formula	space group	theory	frequency of the most intense IR-active phonon [1/cm]	intensity of the strongest infrared line [km/mol]	infrared intensity sum [km/mol]	ω$_{LO}$,max [1/cm]
Y$_{3}$NbO$_{7}$	C222$_{1}$	r2SCAN meta-GGA	356	1841	13347	863